Calculated properties

PBEsol ΔSCF on r2SCAN+rVV10 geometries predicts that a surface Co atom (bonded to 9 Co, and to Cl of the adsorbate; 0.1 Å above the adsorbate-free surface's top heavy atom; one of 6 alike) beside intact adsorbed TiCl4 on clean (0001) surface of cobalt (coverage = 1.19/nm2) (remark: its lab check passed, but had no case like this; about the mean of a spin-split line) has a ΔE_B(Co 2p3/2) relative to the substrate line of -0.24 eV.